First-principles data

## ZrNi<sub>4</sub>Ge<sub>2</sub> in P4<sub>2</sub>/mnm, #136
r²SCAN results
mean Bader basin volume (Zr): 13.9 Å³
mean Bader basin volume (Ni): 11.9 Å³
mean Bader basin volume (Ge): 15.3 Å³

## SrLa<sub>3</sub>In<sub>4</sub> in P4/mmm, #123
r²SCAN results
mean Bader basin volume (Sr): 20.7 Å³
mean Bader basin volume (La): 26.9 Å³
mean Bader basin volume (In): 37.6 Å³

## YNiRhIn in F-43m, #216
r²SCAN results
mean Bader basin volume (Y): 13.8 Å³
mean Bader basin volume (Ni): 16.5 Å³
mean Bader basin volume (Rh): 21.6 Å³
mean Bader basin volume (In): 18.6 Å³

## Na2TlYF8 in Pmmm
r²SCAN results
mean Bader basin volume (Na): 7.9 Å³
mean Bader basin volume (Tl): 14.3 Å³
mean Bader basin volume (Y): 11.9 Å³
mean Bader basin volume (F): 14.1 Å³